DFT results

GaSeF (space group C2/m) by r2SCAN+D3(BJ) => mass density 4.867 g cm⁻³, mean distance to the closest neighbouring atom 2.039 Å, unit-cell edge length b 3.747 Å, unit-cell edge length c 5.354 Å, β angle of the conventional unit cell 113.5 deg, average first-shell bond length around the Ga site 1.834 Å
Zr3AlP (space group Cmcm) by PBEsol => mass density 5.506 g cm⁻³, mean distance to the closest neighbouring atom 2.573 Å, a-axis lattice constant 3.658 Å, unit-cell edge length b 11.38 Å, unit-cell edge length c 9.609 Å, average of the 8 shortest interatomic distances from the Al site 2.948 Å
Ba3SnO5 (space group P-43m) by HSE06 => mass density 5.490 g cm⁻³, mean distance to the closest neighbouring atom 2.293 Å, a-axis lattice constant 5.695 Å, average of the 4 shortest interatomic distances from the Sn site 1.946 Å
Cr3Au (space group Cmmm) by r²SCAN (remark: not the ground state; doubtful) => mass density 11.24 g cm⁻³, mean distance to the closest neighbouring atom 2.436 Å, a-axis lattice constant 2.980 Å, unit-cell edge length b 4.214 Å, unit-cell edge length c 8.305 Å, average of the 14 shortest interatomic distances from the Au site 2.831 Å
LiMnPO (space group Pmma) by r²SCAN => mass density 3.421 g cm⁻³, mean distance to the closest neighbouring atom 2.008 Å, a-axis lattice constant 5.534 Å, unit-cell edge length b 3.072 Å, unit-cell edge length c 6.218 Å, average of the 15 shortest interatomic distances from the P site 2.875 Å
Fe2CoNi3 (space group P2/m) by r²SCAN => mass density 8.714 g cm⁻³, mean distance to the closest neighbouring atom 2.473 Å, a-axis lattice constant 4.333 Å, unit-cell edge length b 2.489 Å, unit-cell edge length c 6.126 Å, β angle of the conventional unit cell 90.07 deg
Nb3Ni2AgAl15 (space group Cm) by r²SCAN => mass density 4.536 g cm⁻³, mean distance to the closest neighbouring atom 2.667 Å, a-axis lattice constant 5.036 Å, unit-cell edge length b 8.737 Å, unit-cell edge length c 15.22 Å, β angle of the conventional unit cell 96.38 deg
Pb4Zn2Se3Te3 (space group Cm), at 1.5 GPa by PBEsol => mass density 7.785 g cm⁻³, mean distance to the closest neighbouring atom 2.735 Å, average of the 6 shortest interatomic distances from the Zn site 2.924 Å